Computed values

r2SCAN on HSE06 geometries predicts that a pair made of Zn at the Al position and an O monovacancy in corundum (aluminum oxide) (charge +2, spin 1/2, about C1 symmetry, nucleus: O with 3 Al at 1.87 to 2.02 Å and 1 Zn at 2.00 Å, with the most spin) has a CQ(¹⁷O) of -3.97 MHz and an atomic spin population (Voronoi partitioning) of 0.173 electrons.